Calculated properties

[PET-OMat-S (machine-learned potential)] WS3 (space group P-42_1m) (remark: doubtful: it includes the strain energy of another functional's geometry): total-energy difference E − E_P4/nmm = -146.3 meV/atom